Q: What does DFT (r2SCAN) give for MnGeSi2N5 (Cm) (remark: the magnetic order is undecided)?
A: The magnetic moment is 0.00 μB per atom.

Task: estimate the r²SCAN+U result for MnNa₄O₄ (Cmcm, #63).
Answer: magnetic moment 0.33 μB per atom

Task: estimate the DFT (r2SCAN) result for Al₃VZr₂ (P6₃/mmc, #194).
Answer: magnetic moment 0.34 μB per atom

Task: estimate the DD-r²SCANH with spin-orbit coupling result for YRb₂SbSe₂S₂ (R3̄m, #166).
Answer: excess of the least direct gap over the band gap by DD-r2SCANH 0.61 eV

Q: What does r²SCAN+rVV10 give for AlFeSb (I4/mmm, #139)?
A: The magnetic moment is 0.00 μB per atom.

Q: What does r²SCANh give for AuCd₂TlS₄ (I4/m, #87)?
A: The formation energy is -0.45 eV per atom.

Task: estimate the DFT (r2SCAN) result for GaAuZr (F4̄3m, #216).
Answer: bulk modulus 129 GPa

Q: What does r²SCAN+rVV10 give for RuInSrO₅ (P2₁2₁2₁, #19)?
A: The density is 6.33 g/cm³, the energy above competing phases is 28 meV/atom and the cohesive energy is 5.15 eV/atom.

Q: What does DFT (r2SCAN) give for HfTi8PbSi2C6 (P3m1)?
A: The shear strain at the peak stress is 2 % and the ideal shear strength of the (001) planes along a is 1.8 GPa.

Q: What does PBEsol+DMFT at 600 K with a fixed double counting, paramagnetic give for CoCuCa₂N₂ (Pmmm, #47) (double counting: fixed, bands: pbesol, kelvin: 600)?
A: The paramagnet's gap by DMFT is 0.0 eV, the paramagnet's largest lasting local moment along one axis by DMFT is 1.50 μB and the largest instantaneous local moment along one axis by DMFT is 1.80 μB.

Task: estimate the DFT (r2SCAN) result for AlCdSrF₇ (P2/c, #13).
Answer: volume 12.5 Å³ per atom

Task: estimate the r²SCAN+rVV10 result for CuPt-ordered GaSb₀.₅As₀.₅ (R3m, #160).
Answer: formation energy -0.28 eV per atom

Q: What does r²SCAN+rVV10 give for MoSnHfTe₆ (C2/m, #12)?
A: The density is 7.15 g/cm³, the energy above competing phases is 113 meV/atom and the cohesive energy is 3.85 eV/atom.

Q: What does r²SCAN+U give for MoFe₂O₆ (Pbcn, #60)?
A: The largest atomic moment is 3.79 μB, the magnetisation is 0.00 T and the lead of parallel spins over the best other order is -218 meV per magnetic atom.

Q: What does r²SCAN+rVV10 give for IrSF (Pmn21)?
A: The magnetic moment is 0.00 μB per atom.

Task: estimate the r²SCAN+rVV10 result for AlCuYP (P4/nmm, #129).
Answer: formation energy -0.83 eV per atom